Computed values

| formula | symmetry | case | method | remark | result |
|---|---|---|---|---|---|
| bixbyite In2O3 | Ia-3 | Sn on In's site next to Zn on In's site, charge +1, spin 1/2, on the In site with 6 O at a mean 2.19 Å and the In site with 6 O at a mean 2.19 Å, about C1 symmetry, nucleus: In with 6 O at 2.15 to 2.27 Å, 2.27 Å from the atom with the most spin | DD-PBE0 on HSE06 geometries | a lower, rearranged state exists | quadrupole coupling eQVzz/h of ¹¹⁵In 171 MHz; net spin on the atom (in its Voronoi cell) -0.005 electrons |
| InGaZnO$_{4}$ | P2/m, #10 | tungsten–vacancy defect pair (WIn–VIn), Ga and Zn ordered in rows, charge -1, spin 1/2, on the In site with 6 O at a mean 2.19 Å and the In site with 6 O at a mean 2.19 Å, about C1 symmetry, nucleus: In with 6 O at 2.09 to 2.25 Å, 3.27 Å from the atom with the most spin | r2SCAN on HSE06 geometries | sensitive to the k-mesh | quadrupole coupling eQVzz/h of ¹¹⁵In 163 MHz; net spin on the atom (in its Voronoi cell) 0.027 electrons |
| monoclinic HfO$_{2}$ | - | indium–zirconium defect pair (InHf–ZrHf), charge 0, spin 1/2, about C1 symmetry, nucleus: In with 7 O at 2.09 to 2.49 Å, part of the defect, 2.49 Å from the atom with the most spin | DFT-HSE06 | - | quadrupole coupling eQVzz/h of ¹¹⁵In 165 MHz; field-gradient asymmetry η 0.25; net spin on the atom (in its Voronoi cell) 0.001 electrons; net s spin on the atom (in its PAW sphere) -0.005 electrons; net p spin on the atom (in its PAW sphere) -0.003 electrons; net d spin on the atom (in its PAW sphere) 0.006 electrons |
| cassiterite (SnO$_{2}$) | - | indium–indium defect pair (InSn–InSn), charge +1, spin 3/2, about C1 symmetry, nucleus: In with 6 O at 2.06 to 2.29 Å, part of the defect, 2.22 Å from the atom with the most spin | DFT-HSE06 | a lower, rearranged state exists; a state with opposed spins is lower; the ground state is unsure | quadrupole coupling eQVzz/h of ¹¹⁵In 162 MHz; field-gradient asymmetry η 0.59; net spin on the atom (in its Voronoi cell) -0.008 electrons; net s spin on the atom (in its PAW sphere) -0.005 electrons; net p spin on the atom (in its PAW sphere) -0.009 electrons |
| monoclinic Ga$_{2}$O$_{3}$ | - | indium–magnesium defect pair (InGa–MgGa), charge +1, spin 1, on the Ga site with 6 O at a mean 2.00 Å and the Ga site with 6 O at a mean 2.00 Å, about C1 symmetry, nucleus: In with 6 O at 2.07 to 2.20 Å, part of the defect, 3.66 Å from the atom with the most spin | r2SCAN on HSE06 geometries | - | quadrupole coupling eQVzz/h of ¹¹⁵In 112 MHz; net spin on the atom (in its Voronoi cell) 0.000 electrons |